DFT results

4H-SiC (space group P63mc), V on Si's site, 4H polytype, quasi-cubic (k) Si site, charge +1, no free-carrier scattering, 1e20 defects/cm³, averaged over directions; PBEsol (partly with r2SCAN force constants) + T-matrix and Boltzmann transport (remark: the same calculation in r2SCAN missed its lab check on dopants that give free carriers; the defect's scattering is probably a little low; from a small supercell, whose images affect the defect strongly); suppression of the phonon thermal conductivity at 300 K: 45 %; additional thermal resistivity at 300 K: 1.9 m K/kW
m-hafnium dioxide, H_O, threefold O site, charge -1, H relaxed off the site, no free-carrier scattering, 1e20 defects/cm³, averaged over directions; PBEsol (partly with r2SCAN force constants) + T-matrix and Boltzmann transport (remark: the same calculation in r2SCAN missed its lab check on dopants that give free carriers; the defect's scattering is probably a little low; the change in the bonds probably reaches beyond the atoms calculated; the host's anharmonic force constants fit less well than usual; rough, as an atom is too loosely held to be harmonic); suppression of the phonon thermal conductivity at 300 K: 23 %; additional thermal resistivity at 300 K: 23 m K/kW
MgO (magnesia), Cr_Mg, charge +1, 3 unpaired electrons, no free-carrier scattering, 1e20 defects/cm³; HSE06 (partly with r2SCAN force constants) + T-matrix and Boltzmann transport (remark: the same calculation in r2SCAN missed its lab check on dopants that give free carriers; the defect's scattering is probably a little low; leaves out scattering by the defect's spin or reorientation); suppression of the phonon thermal conductivity at 300 K: 9.2 %; additional thermal resistivity at 300 K: 1.8 m K/kW
C (carbon) (space group Fd3̄m), Clᵢ, charge -1, no free-carrier scattering, 1e20 defects/cm³; PBEsol (partly with r2SCAN force constants) + T-matrix and Boltzmann transport (remark: the same calculation in r2SCAN missed its lab check on dopants that give free carriers; from a small supercell, whose images affect the defect strongly); suppression of the phonon thermal conductivity at 300 K: 74 %; additional thermal resistivity at 300 K: 1.2 m K/kW
zinc-blende boron nitride, zinc on the boron site, q = +1, S = 2/2, without phonon–carrier scattering, n_def = 1×10²⁰ cm⁻³; HSE06 (partly with r2SCAN force constants) + T-matrix and Boltzmann transport (remark: the same calculation in r2SCAN missed its lab check on dopants that give free carriers; the defect's scattering is probably a little low; leaves out scattering by the defect's spin or reorientation; rough, as its spin state depends on the k-points); suppression of the phonon thermal conductivity at 300 K: 64 %; additional thermal resistivity at 300 K: 1.9 m K/kW
diamond cubic Si (space group Fd-3m), interstitial N, charge +1, no free-carrier scattering, 1e20 defects/cm³; HSE06 (partly with r2SCAN force constants) + T-matrix and Boltzmann transport (remark: the same calculation in r2SCAN missed its lab check on dopants that give free carriers; from a small supercell, whose images affect the defect strongly); suppression of the phonon thermal conductivity at 300 K: 55 %; additional thermal resistivity at 300 K: 7.0 m K/kW
monoclinic gallia, As_O, threefold (two tetrahedral Ga neighbors) O site, charge +1, no free-carrier scattering, 1e20 defects/cm³, averaged over directions; HSE06 (partly with r2SCAN force constants) + T-matrix and Boltzmann transport (remark: the same calculation in r2SCAN missed its lab check on dopants that give free carriers; the defect's scattering is probably a little low; probably a little high, from the phonon mesh); suppression of the phonon thermal conductivity at 300 K: 23 %; additional thermal resistivity at 300 K: 18 m K/kW
zinc-blende boron monophosphide, Naᵢ, charge +1, no free-carrier scattering, 1e20 defects/cm³; r2SCAN + T-matrix and Boltzmann transport (remark: this method missed its lab check on dopants that give free carriers); suppression of the phonon thermal conductivity at 300 K: 49 %; additional thermal resistivity at 300 K: 2.0 m K/kW
alpha-aluminium oxide (space group R3̄c), W_Al, charge +3, no free-carrier scattering, 1e20 defects/cm³, averaged over directions; r2SCAN + T-matrix and Boltzmann transport (remark: this method missed its lab check on dopants that give free carriers; the defect's scattering is probably a little low); suppression of the phonon thermal conductivity at 300 K: 40 %; additional thermal resistivity at 300 K: 17 m K/kW
AlN (aluminium nitride), Mo_Al, charge +3, no free-carrier scattering, 1e20 defects/cm³, averaged over directions; HSE06 (partly with r2SCAN force constants) + T-matrix and Boltzmann transport (remark: the same calculation in r2SCAN missed its lab check on dopants that give free carriers; the defect's scattering is probably a little low; from a small supercell, whose images affect the defect strongly); suppression of the phonon thermal conductivity at 300 K: 65 %; additional thermal resistivity at 300 K: 5.4 m K/kW
ZnInGaO4 (space group R3m), B on Ga's site, ordered model, charge +2, B relaxed off the site, no free-carrier scattering, 1e20 defects/cm³, averaged over directions; PBEsol (partly with r2SCAN force constants) + T-matrix and Boltzmann transport (remark: the same calculation in r2SCAN missed its lab check on dopants that give free carriers; the defect's scattering is probably a little low; the real, disordered material conducts heat much less well; probably a little high, from the phonon mesh); suppression of the phonon thermal conductivity at 300 K: 32 %; additional thermal resistivity at 300 K: 20 m K/kW
zinc-blende Ge₀.₅Si₀.₅, Ni_Ge, ordered model, neutral, 1e20 defects/cm³; r2SCAN + T-matrix and Boltzmann transport (remark: this method missed its lab check; rough, as its electronic state depends on the k-points; the real, disordered material conducts heat much less well); suppression of the phonon thermal conductivity at 300 K: 81 %; additional thermal resistivity at 300 K: 33 m K/kW
cubic BAs (space group F-43m), O on As's site, charge -1, 2 unpaired electrons, O relaxed off the site, no free-carrier scattering, 1e20 defects/cm³; r2SCAN + T-matrix and Boltzmann transport (remark: this method missed its lab check on dopants that give free carriers; leaves out scattering by the defect's spin or reorientation); suppression of the phonon thermal conductivity at 300 K: 92 %; additional thermal resistivity at 300 K: 8.2 m K/kW
GaN (gallium(III) nitride), Ru_Ga, charge +1, no free-carrier scattering, 1e20 defects/cm³, averaged over directions; r2SCAN + T-matrix and Boltzmann transport (remark: this method missed its lab check on dopants that give free carriers; the defect's scattering is probably a little low); suppression of the phonon thermal conductivity at 300 K: 41 %; additional thermal resistivity at 300 K: 2.9 m K/kW
GaP (gallium(III) phosphide), Mo_Ga, charge +1, 2 unpaired electrons, no free-carrier scattering, 1e20 defects/cm³; PBEsol (partly with r2SCAN force constants) + T-matrix and Boltzmann transport (remark: the same calculation in r2SCAN missed its lab check on dopants that give free carriers; the defect's scattering is probably a little low; leaves out scattering by the defect's spin or reorientation; from a small supercell, whose images affect the defect strongly); suppression of the phonon thermal conductivity at 300 K: 44 %; additional thermal resistivity at 300 K: 8.2 m K/kW
β-trisilicon tetranitride (space group P6₃/m), Al_Si, charge -1, no free-carrier scattering, 1e20 defects/cm³, averaged over directions; HSE06 (partly with r2SCAN force constants) + T-matrix and Boltzmann transport (remark: the same calculation in r2SCAN missed its lab check on dopants that give free carriers; the defect's scattering is probably a little low; this method makes the pure crystal's conductivity far too high; a defect's relative effect may be much too large); suppression of the phonon thermal conductivity at 300 K: 21 %
AlSb (space group F-43m), As on Sb's site, neutral, 1e20 defects/cm³; HSE06 (partly with r2SCAN force constants) + T-matrix and Boltzmann transport (remark: the same calculation in r2SCAN missed its lab check); suppression of the phonon thermal conductivity at 300 K: 39 %; additional thermal resistivity at 300 K: 9.4 m K/kW
zinc-blende AlAs (space group F-43m), interstitial Fe, neutral, 2 unpaired electrons, 1e20 defects/cm³; PBEsol (partly with r2SCAN force constants) + T-matrix and Boltzmann transport (remark: the same calculation in r2SCAN missed its lab check; leaves out scattering by the defect's spin or reorientation); suppression of the phonon thermal conductivity at 300 K: 45 %; additional thermal resistivity at 300 K: 12 m K/kW
Ge (germanium), N_Ge, charge -1, no free-carrier scattering, 1e20 defects/cm³; PBEsol (partly with r2SCAN force constants) + T-matrix and Boltzmann transport (remark: the same calculation in r2SCAN missed its lab check on dopants that give free carriers; from a small supercell, whose images affect the defect strongly; the host's gap nearly or wholly closes in this functional; the force constants are rough); suppression of the phonon thermal conductivity at 300 K: 25 %; additional thermal resistivity at 300 K: 6.6 m K/kW
ZnO (zinc(II) oxide), Au_Zn, charge -1, Au relaxed off the site, no free-carrier scattering, 1e20 defects/cm³, averaged over directions; r2SCAN + T-matrix and Boltzmann transport (remark: this method missed its lab check on dopants that give free carriers; the defect's scattering is probably a little low); suppression of the phonon thermal conductivity at 300 K: 52 %; additional thermal resistivity at 300 K: 22 m K/kW
InP (indium(III) phosphide), Ta_In, charge +2, no free-carrier scattering, 1e20 defects/cm³; PBEsol (partly with r2SCAN force constants) + T-matrix and Boltzmann transport (remark: the same calculation in r2SCAN missed its lab check on dopants that give free carriers; the defect's scattering is probably a little low; from a small supercell, whose images affect the defect strongly); suppression of the phonon thermal conductivity at 300 K: 62 %; additional thermal resistivity at 300 K: 31 m K/kW